Computed values

Compound; Space group; System; Theory; Remark; Result
hydroxylated monoclinic ZrO2(-111), with 4.5 bridging OH per nm²; -; "reaction O-H* + Hf(NMe2)4 → O-Hf(NMe2)3* + HNMe2 (Hf(NMe2)4 = tetrakis(dimethylamido)hafnium) at a full inhibitor layer of butylphosphonic acid (bound by BuPO3H2 + OH* → PC4H10O3* + H2O; 4.5 per nm²), 1.33 nm² cell, gas at 10 Pa"; transition-state theory on HSE06-D3(BJ)//r2SCAN+rVV10; "not checked against measurements; from a constrained structure, not a true saddle; the reference layer relaxed to a lower form; with estimated vibrations"; log10 of the rate constant of the reaction from the adsorbed state in s⁻¹ (250 °C) -101.0
the gas-phase dissociation AlCl(NMe2)2⁻ → Al(NMe2)2 + Cl⁻; -; -; ωB97M-V//ωB97X-D3(BJ); not checked against measurements; dissociation energy at 0 K 1.89 eV
2H-MoS2; P63/mmc; interstitial H, 2H polytype, at the measured lattice, charge +1, C3v symmetry; HSE06; -; bond length H-S (at the defect) 1.361 Å
tungsten (W); Im-3m; Se replacing W at the peak of the γ-surface path for a 1/2[1-11] displacement on (110); PBEsol on r2SCAN geometries; not checked against measurements; segregation energy (on the site nearest the fault plane, negative if bound) -1.142 eV
hexagonal indium(III) nitride; -; oxygen at the nitrogen position, q = +1, without phonon-carrier scattering, orientational average; HSE06 (partly with r2SCAN force constants) + T-matrix and Boltzmann transport; "the same calculation in r2SCAN missed its lab check on dopants that give free carriers; the defect's scattering is probably a little low"; "threshold defect concentration (lowering the lattice thermal conductivity at 300 K by 10%) 4.1e+19 cm⁻³; threshold defect concentration (lowering the lattice thermal conductivity at 300 K by 50%) 6.7e+20 cm⁻³"
amorphous indium-zinc oxide (1:3 In:Zn); -; "O atom (bonded to 4 Zn; 3.54 Å from the defect) at an O vacancy holding one H (charge +1; as H on metal; the missing O was bonded to 1 In and 3 Zn; nearest metals In at 1.9 Å, Zn at 2.0 Å, Zn at 2.0 Å, Zn at 2.3 Å and Zn at 3.4 Å)"; LAK on r2SCAN geometries; "such values missed their lab check; a learned potential made the glass; includes a lasting rearrangement of the glass; the sign means little, as η is near 1"; quadrupole coupling C_Q of ¹⁷O 3.26 MHz
monoclinic (P21/c) HfO2 with Si on 6.25% of the cation sites; -; clamped to the polar phase's (111) plane at +1% biaxial strain, in its own lowest orientation, one quasi-random Hf30Si2O64 cell; r2SCAN+rVV10; the monoclinic phase is strongly distorted; "mean Bader charge of Si 3.31 e; mean Bader charge of Hf 2.73 e; mean Bader charge of O -1.39 e"
amorphous Al2O3 with 7.2 OH per nm²; -; "C atom (bonded to H and 2 C; one of 5 alike) of intact adsorbed aniline, coverage 0.90 per nm²"; r2SCAN ΔSCF on r2SCAN+rVV10 geometries; "not checked against measurements; one small patch, and a learned potential made the glass; the surface is metastable, as it has a lower form"; "core-level C 1s binding-energy shift (relative to C bonded to H and 2 C in gaseous aniline, 1.39 and 1.40 Å from its heavy neighbours) 0.33 eV; initial-state part of the C 1s shift (relative to C bonded to H and 2 C in gaseous aniline, 1.39 and 1.40 Å from its heavy neighbours) 1.14 eV; final-state (screening) part of the C 1s shift (relative to C bonded to H and 2 C in gaseous aniline, 1.39 and 1.40 Å from its heavy neighbours) -0.81 eV"
wurtzite GaN with Mg on 4.17% of the cation sites and Zr on 4.17% of the cation sites; -; stress-free, one quasi-random Ga44Mg2Zr2N48 cell, uniform polarization reversal through the layered hexagonal structure; LDA; "the same calculation in r2SCAN+rVV10 missed its lab check; real films switch at far lower fields"; "intrinsic coercive field from the path's steepest slope (forward) 36.0 MV/cm; intrinsic coercive field from the path's steepest slope (backward) 35.1 MV/cm"
wurtzite Al0.67Sc0.33N doped with 8.33% B on the cation sites; -; zero stress, one Al28Sc16B4N48 special quasirandom structure (SQS), single-domain; LDA; the same calculation in r2SCAN+rVV10 missed its lab check; "piezoelectric constant d33 30.1 pm/V; piezoelectric constant d31 -10.6 pm/V; piezoelectric constant d15 -2.6 pm/V; piezoelectric constant d33,f of a clamped film (along c) 14.46 pm/V"
O adatom on a bare Nb(110) slab; -; 0.81/nm² coverage; RPBE; -; shortest bond from adsorbate O to surface Nb 2.05 Å
α-cristobalite SiO2(101) surface with 4.9 single silanol groups per nm²; -; "O atom (in C7H19HfN2O; bonded to C and Hf; accepting an H bond from O) of the adsorbed product of the step O-Hf(NEtMe)3* + MeOH → O-Hf(NEtMe)2(OMe)* + HNEtMe (earlier: Hf(NEtMe)4 binds at O-H and loses NEtMe as HNEtMe), adsorption density 0.61 nm⁻²"; r2SCAN+rVV10; the product may have lower forms; "bond length O-C 1.41 Å; bond length O-Hf 1.99 Å; hydrogen-bond length from H to its acceptor (accepted from O) 1.65 Å; height above the adsorbate-free surface's top heavy atom 1.3 Å"
gaseous ZrCp(NMe2)3; -; name: (cyclopentadienyl)tris(dimethylamido)zirconium; B2GP-PLYP-D3(BJ)//ωB97X-D3(BJ); not checked against measurements; "vertical ionization energy 7.07 eV; adiabatic ionization energy 6.62 eV"
Al-Lu compound Al3Lu; Pm-3m; 0.2 at.% Al-rich; RPBE + transition-state theory with r2SCAN vibrations; "the same calculation in r2SCAN missed its lab check on diffusion in compounds; a lower path may exist"; "Arrhenius activation energy at 300 °C of the net-transport (not tracer) diffusivity of Lu 3.08 eV; log10 of the net-transport (not tracer) diffusivity of Lu in cm²/s at 100 °C -42.9; log10 of the net-transport (not tracer) diffusivity of Lu in cm²/s at 300 °C -28.5; log10 of the net-transport (not tracer) diffusivity of Lu in cm²/s at 400 °C -24.5"
amorphous In-Ga-Zn oxide (In:Ga:Zn = 1:3:2); -; O atom (neighbours Ga at 1.88 Å (which has 4 O), Ga at 1.91 Å (4 O), Ga at 2.10 Å (5 O), Zn at 2.13 Å (5 O)), defect-free, quenched sample 4, 1 eV broadening, energy scale calibrated to ZnO's measured peak; r2SCAN with half a core hole; "such values missed their lab check; a learned potential made the glass"; "onset of the O K-edge absorption (where the cross-section reaches 0.25 Mb) 533.09 eV; centroid of the O K-edge absorption (over 528 to 548 eV) 539.21 eV; peak energy of the O K-edge absorption (1st of 2 peaks) 535.3 eV; peak energy of the O K-edge absorption (2nd of 2 peaks) 539.3 eV"
silicon carbide (SiC); P63mc; Na interstitial at the C-core 90° basal Shockley partial dislocation, 4H polytype, Burgers vector 1/3⟨1-100⟩, line along ⟨11-20⟩, glide plane (0001), core structure: glide set, with the double-period reconstruction, one defect per 12.3 Å of line; r2SCAN; this method missed its lab check in Si; binding energy to the dislocation (positive if they attract, charge +1) 2.03 eV
the reaction Al(N(CH3)2)3F* → Al(N(CH3)2)3* + F* on Al/Ir-terminated IrAl(110); -; -; harmonic transition-state theory on RPBE//rev-vdW-DF2; -; "log10 of the forward rate constant in s⁻¹ (200 °C) 7.0; log10 of the forward rate constant in s⁻¹ (300 °C) 8.2; log10 of the forward rate constant in s⁻¹ (400 °C) 9.1; log10 of the backward rate constant in s⁻¹ (300 °C, per site at unit coverages) 4.9"
amorphous InGaZnO4 generated with a cooling rate of 270 K/ps; -; In atom (bonded to 5 O at 2.07 to 2.38 Å), quenched, defect-free, sample ID 7; LAK on r2SCAN geometries; "such values missed their lab check, which had only other elements; a learned potential made the glass"; quadrupole coupling C_Q of ¹¹⁵In 376 MHz
the aqueous cleavage of the Si-O bond of Si(CH3)3-OSiH3 (a cluster model of a low-k organosilicate) by F⁻ with NH4⁺; -; 3 further explicit waters, etchant at 1 mol/L, its parts already together, associative path; ωB97M-V/SMD//B3LYP-D4; this method missed its lab check; "gas-phase electronic part of the Gibbs energy barrier at 25 °C -7.8 kJ/mol; continuum solvation part of the Gibbs energy barrier at 25 °C 24.8 kJ/mol; zero-point part of the Gibbs energy barrier at 25 °C 8.6 kJ/mol; thermal enthalpy part of the Gibbs energy barrier at 25 °C -0.8 kJ/mol; entropic (-TΔS) part of the Gibbs energy barrier at 25 °C 56.1 kJ/mol"
Sr4Ti3O10 in the Ruddlesden-Popper structure; -; (001) film clamped to the lattice of SrRuO3, space group I4/mmm, the ideal Ruddlesden-Popper cell's axes a ≤ b, single domain at 0 K and fixed strain; r2SCAN+rVV10 with PBEsol's Born charges and ε∞; "this method missed its lab check; functionals disagree on whether it's polar"; "permittivity between fields of ±1 MV/cm (normal to the film) 36.1; polarization induced by 1 MV/cm (normal to the film) 3.11 μC/cm²; energy density stored at 1 MV/cm (normal to the film) 1.55 J/cm³"
the reaction RuCl2(CO)2* → RuCl(CO)2* + Cl* on Ru/Si-terminated CsCl-type RuSi(110); -; -; RPBE//rev-vdW-DF2; the saddle has no imaginary mode on a rigid slab; activation barrier from the adsorbed reactant 0.57 eV
beta-Si3N4; P63/m; interstitial Pt, net spin 0 μB at charge +2 and 1 μB at charge +1; HSE06; the spin is unsure; "mass-weighted displacement ΔQ between the charge states (+2/+1) 1.65 amu^½ Å; largest displacement of an atom between the charge states (+2/+1) 0.18 Å"
wurtzite Al0.75Sc0.25N with 8.33% Zn and 8.33% Si on the cation sublattice; -; unstressed, disorder represented by a single Al28Sc12Si4Zn4N48 quasirandom cell; PBEsol; the same calculation in r2SCAN+rVV10 missed its lab check; "optical permittivity perpendicular to c 5.40; optical permittivity along c 5.69"
zinc blende SiGe; F-43m; tantalum at the silicon position, chemically ordered alloy, most stable configuration at every charge state; HSE06; not checked against measurements; "change in formation energy at a hydrostatic volume change of -1.5% (charge 0) 89 meV; change in formation energy at a hydrostatic volume change of +1.5% (charge 0) -87 meV; change in formation energy at -2% biaxial strain in the (001) plane in the most favourable orientation (charge 0) 58 meV; change in formation energy at +2% biaxial strain in the (001) plane in the most favourable orientation (charge 0) -218 meV; change in formation energy at -1% strain under uniaxial stress along [110] in the most favourable orientation (charge 0) 14 meV; change in formation energy at +1% strain under uniaxial stress along [110] in the most favourable orientation (charge 0) -49 meV"